{"compound": "Al3Ga2AsSb4", "space_group": "No. 44", "method": "PBE+D3", "volume [Å3/atom]": 28}
{"compound": "Si3H", "space_group": "No. 164", "method": "rev-vdW-DF2", "volume [Å3/atom]": 18}
{"compound": "CdIn2GeO6", "space_group": "P-6m2", "system": "at 5 GPa", "method": "PBEsol", "volume [Å3/atom]": 13}
{"compound": "Ta2CSi", "space_group": "R-3m", "method": "PET-MAD-S 1.6 (machine-learned potential)", "remark": "without LO-TO splitting", "maximum zone-center phonon frequency (no LO-TO splitting) [cm-1]": 636}
{"compound": "ZnCd2MgTe4", "space_group": "No. 8", "method": "PBEsol", "heat of formation [eV/atom]": -0.5}
{"compound": "Fe6GeO8", "space_group": "No. 9", "method": "PBE+U", "heat of formation [eV/atom]": -1.2}
{"compound": "Ta3HfC4", "space_group": "No. 12", "system": "biaxially strained by +2% in the (100) plane", "method": "PET-OMat-S (machine-learned potential)", "E_strain [meV atom⁻¹]": 15.20, "⟨σ_∥⟩ (tension positive) [GPa]": 10.30}
{"compound": "anatase-type SnO2", "space_group": "I41/amd", "measured": "SnO2 (cassiterite, P42/mnm): density 6.95 g/cm³ (single crystal)", "method": "PBEsol", "unit-cell parameter a [Å]": 4.015, "unit-cell edge length c [Å]": 10.26, "density [g/cc]": 6.051, "mean nearest-neighbour distance [Å]": 2.065}
{"compound": "NaLiBa2Sb2", "space_group": "P-62m", "method": "HSE06@PBE", "calculated smallest valence-to-conduction band gap at the same k-point [eV]": 1.389}
{"compound": "SnGe2SiO8", "space_group": "No. 65", "system": "-1% [100] uniaxial strain", "method": "PBEsol", "maximum first-shell bond length around silicon [Å]": 1.879, "mean transverse normal strain [%]": 0.129}
{"compound": "Janus SnSSe", "space_group": "P3m1", "method": "PET-OMAD-S+D3(BJ) (machine-learned potential)", "heat of formation [eV/atom]": -0.5}
{"compound": "AlIn5P5As", "space_group": "No. 156", "system": "uniaxially strained by +2.4% along [1-100], zero transverse strain", "method": "PBEsol", "remark": "doubtful: the gap is so narrow that the bands may be inverted", "electron effective mass m* [m0]": 0.04}
{"compound": "Ga3In2P2As3", "space_group": "No. 44", "method": "r2SCAN", "hole effective mass (harmonic mean over directions) [m0]": 0.134}
{"compound": "Sn2Ge5C", "space_group": "No. 160", "method": "r2SCAN", "heat of formation [eV/atom]": 0.3}
{"compound": "Bi2Mg2Ca", "space_group": "No. 164", "method": "WC", "C33 [GPa]": 61.79, "C44 [GPa]": 27.21, "Poisson's ratio (Hill)": 0.238, "v_L (polycrystal) [km s⁻¹]": 3.561, "transverse elastic wave velocity in the polycrystal [km s⁻¹]": 2.087, "elastic-constant Debye temperature T_D [K]": 221.9}
{"compound": "InSc3YN5", "space_group": "No. 8", "system": "biaxially strained by +2% in the (010) plane", "method": "PBEsol", "volume [Å3/atom]": 12}
{"compound": "germanium selenide", "system": "sheet, +0.75% uniaxial strain along the shortest lattice vector", "method": "PBE", "E_strain [meV atom⁻¹]": 0.211, "σ_2D (uniaxial, tensile positive) [N/m]": 0.242}
{"compound": "tungsten trisulfide", "space_group": "No. 74", "method": "PBEsol", "heat of formation [eV/atom]": -0.3}
{"compound": "LuLi2", "space_group": "No. 227", "method": "WC", "lowest zone-center optical phonon frequency (negative if imaginary) [cm-1]": 86.16}
{"compound": "MnCaSe2", "space_group": "No. 141", "method": "PBE", "density [g/cc]": 4.553, "mean nearest-neighbour distance [Å]": 2.795, "unit-cell parameter a [Å]": 8.038, "unit-cell edge length c [Å]": 11.42, "average distance from the Se site to its 6 nearest neighbors [Å]": 2.850}
{"compound": "CuBiSe2", "space_group": "P3m1", "method": "vdW-DF-C09", "D(E) averaged from about 0.2 eV below to about 0.2 eV above E_F [states/eV per atom]": 0.397, "Fermi-surface average of v_F [10⁵ m/s]": 4.013}
{"compound": "KCsFCl", "space_group": "No. 123", "method": "PBEsol", "remark": "without LO-TO splitting", "maximum zone-center phonon frequency (no LO-TO splitting) [cm-1]": 205}
{"compound": "Sn2SSe", "space_group": "No. 123", "system": "uniaxially strained by +1.6% along [100], zero transverse strain", "method": "SevenNet-0 (machine-learned potential)", "remark": "without LO-TO splitting", "maximum zone-center phonon frequency (no LO-TO splitting) [cm-1]": 71}
{"compound": "Ge8Si7C", "space_group": "No. 8", "system": "-2.4% [001] uniaxial strain", "method": "PBE", "D(E) averaged from about 0.4 eV below to about 0.4 eV above E_F [states/eV per atom]": 0.078}